When CN4NbTa4 in P3m1 is calculated with MS-B86bl, the density of states N(E) averaged over approximately EF ± 0.4 eV is 0.310 states/eV per atom.

We ran r²SCAN on the neutral V_Mn defect in TiNiSi-type GeMnNi (24-atom cell) and found that its density of states N(E) averaged over approximately EF ± 0.4 eV is 0.506 states/eV per atom, its degree of spin polarisation around EF is -23.27 %, its total spin moment ms of the cell is 23.79 μ_B and its largest local magnetic moment (spin contribution) is 3.720 μ_B.

When MoNb2S6Se2W in P1 is calculated with rev-vdW-DF2, the calculated energy gap is 0.00 eV.

When the (100) face of Co4Sb2Sc in P42/mnm (7.3 Å film) is calculated with HSE, the net spin moment is 1.06 μB per atom.

We ran PBE0 on Cd6HgSe3Te4 in Imm2 and found that its calculated widest band gap in the vicinity of the Fermi level is 1.643 eV and its calculated ε(lowest unoccupied) − ε(highest occupied) is 1.643 eV.

We ran HSE on the Mo_Ti defect (site 3 of 4) in N8Nb3Ti4V in Cm (1 in 12) (remark: doubtful: the cell isn't fully relaxed) and found that its density of states N(E) averaged over approximately EF ± 0.4 eV is 0.274 states/eV per atom.

We ran r²SCAN on the (101) surface of TlAlPo2 in I4/mcm (5.4 Å film) and found that its CBM depth below vacuum is 3.42 eV.

We ran HSE on the Y_Ba defect in BaGe2Rh3 in P6/mmm (1 in 6) and found that its density of states N(E) averaged over approximately EF ± 0.4 eV is 0.266 states/eV per atom.

We ran PET-OMat-S (machine-learned potential) on the neutral V_Zr defect in Rh4Y3Zr in P4/mmm (32-atom cell, from the pure elements) and found that its defect formation energy is 3.07 eV.

We ran HSE06+D3(BJ) on Bi substituting for Se (site 4 of 5) in In2Se5 in P1 (1 in 20) and found that its calculated widest band gap in the vicinity of the Fermi level is 1.230 eV and its calculated ε(lowest unoccupied) − ε(highest occupied) is 0.000 eV.

When Au2SrZn2 in I4/mmm is calculated with r²SCAN, the cell length a is 4.260 angstrom, the cell parameter along the c axis is 11.75 angstrom, the mass density is 9.535 g cm⁻³, the mean distance to the closest neighbouring atom is 2.761 angstrom and the min. internuclear distance is 2.620 angstrom.

We ran GGA-PBEsol on Mg3CrPt12 in P4/mmm and found that its cell length a is 3.892 angstrom and its cell parameter along the c axis is 15.60 angstrom.

We ran r²SCAN on Ti substituting for Cu in chalcopyrite CuAlSe2 in I-42d (1 in 10) and found that its cell length a is 5.633 angstrom, its cell parameter along the c axis is 11.07 angstrom, its average nearest-neighbor distance at the 4-coordinate dopant site is 2.577 angstrom and its relative change in volume per atom is 1.633 %.

When the Zn_Al defect in antiperovskite AlCCe3 (1 in 8) is calculated with r²SCAN (remark: doubtful), the total spin moment ms of the cell is 19.93 μ_B.

When the neutral Ca_Sb defect (3-fold site) in CaSb3 in C2/m (32-atom cell) is calculated with HISS, the density of states N(E) averaged over approximately EF ± 0.4 eV is 0.155 states/eV per atom.

When 2H-NbSe2 is calculated with GFN1-xTB (tight binding), the density of states N(E) averaged over approximately EF ± 0.4 eV is 1.127 states/eV per atom.

When Cu5Zn6 in Immm is calculated with r²SCAN, the calculated energy gap is 0.00 eV.

We ran r²SCAN on the Sn_Mn defect in AlFe2Mn in I4/mmm (1 in 8) (remark: doubtful: it includes the strain energy of another functional's geometry) and found that its substitution energy E_sub is 1.14 eV.

When CrB-type YGe in Cmcm is calculated with optPBE-vdW, the density of states N(E) averaged over approximately EF ± 0.2 eV is 0.512 states/eV per atom and the average band velocity magnitude at EF is 4.585 10⁵ m/s.

When a (110) slab of CaCuGaLa (about 10 Å thick, with Ba for the outermost Ca) is calculated with GGA-PBEsol, the vacuum work function is 2.38 eV.

When CuGe2P3 in Cc is calculated with HSE, the calculated energy gap is 0.65 eV. Measurements on CuGe2P3 (phase not stated) find a band gap of 0.9 eV (298 K).

When the Cs_Ba defect in BaFeNiP2 in Imm2 (1 in 6) is calculated with GGA-PBEsol, the cell length a is 3.748 angstrom, the lattice constant b is 3.751 angstrom, the cell parameter along the c axis is 12.58 angstrom, the average nearest-neighbor distance at the 22-coordinate dopant site is 3.619 angstrom and the relative change in volume per atom is 1.223 %.

We ran r²SCAN on NSnY2 in P63/mmc and found that its density of states N(E) averaged over approximately EF ± 0.2 eV is 0.297 states/eV per atom.

We ran r²SCAN on the Mg_Pt defect in fct CoPt (1 in 16) and found that its density of states N(E) averaged over approximately EF ± 0.4 eV is 0.834 states/eV per atom, its degree of spin polarisation around EF is -65.73 %, its total spin moment ms of the cell is 38.33 μ_B and its largest local magnetic moment (spin contribution) is 2.166 μ_B.

We ran MACE-MPA-0 (machine-learned potential) on InScTe2 in R3m and found that its mean atomic volume is 31.4 Å^3/atom.

When the neutral O_i defect in Mo2S8VW in P-6m2 (36-atom cell) is calculated with GGA-PBEsol, the density of states N(E) averaged over approximately EF ± 0.4 eV is 0.232 states/eV per atom, the total spin moment ms of the cell is 0.000 μ_B and the largest local magnetic moment (spin contribution) is 0.000 μ_B.

We ran GGA-PBEsol on Pt3Ta in Pmmn and found that its calculated energy gap is 0.00 eV.

We ran r²SCAN on C3Co8N in C2/m and found that its formation energy from the elements is 0.18 eV/atom.

When Zn substituting for Li in RbLiCrO4 in P63 (1 in 6) is calculated with HSE, the calculated widest band gap in the vicinity of the Fermi level is 3.357 eV, the total spin moment ms of the cell is 1 μ_B and the largest local magnetic moment (spin contribution) is 0.382 μ_B.

When O7V2Y2 in C2/m is calculated with HISS (remark: doubtful: the run may have ended in a false, metastable or unconverged electronic or spin state), the largest local magnetic moment (spin contribution) is 0.911 μ_B.

When HfNbTaTe6 in Cm is calculated with SOGGA (remark: doubtful: it includes the strain energy of another functional's geometry), the formation energy from the elements is -0.50 eV/atom.

We ran DFT-LDA on the (100) face of Ga2In2S5Se in C2 (9.3 Å film) (remark: doubtful: it includes the strain energy of another functional's geometry) and found that its surface energy is 0.23 J m⁻².